Q: What does hybrid DFT (HSE06) give for D019 Fe3Ga?
A: The DOS within ~0.4 eV of EF is 0.371 states/eV per atom, the spin polarization ratio near the Fermi energy is -33.08 % and the largest single-site spin moment (m_max) is 3.081 Bohr magnetons.
Experiment gives Fe3Ga (Fm-3m) an ordered moment of 1.5 μB (for Fe, 298 K, site A).